PBEsol run on Mo₂Pb₃F₁₂ in R3 finished: volumetric mass density = 6.41 g/cm³
HSE06 run on Cs2TlBi in Fm-3m finished: theoretical lowest direct bandgap = 0.91 eV
r²SCAN run on ZrNiAs in Pnma finished: bulk modulus B0 = 171 GPa
r²SCAN run on CsCl-type PdHf finished: bulk modulus B0 = 163 GPa
PBE run on ordered Ba₀.₅Ca₀.₅Te₂ in P4/nbm finished: formation energy from the elements = -1.12 eV atom⁻¹
r²SCAN run on NaNiSO₄F in C2/c finished: volumetric mass density = 3.63 g/cm³, formation energy with respect to competing phases = -15 meV per atom, cohesive energy Ec = 4.45 eV atom⁻¹
r2SCAN+rVV10 run on Ba(OH)₂·H₂O in Pmc2₁ finished: elastic shear modulus = 19 GPa, elastic modulus (E) = 50 GPa
PBEsol run on Nb4Fe7Ge6 in Im-3m finished: average volume per atom = 13.1 A^3/atom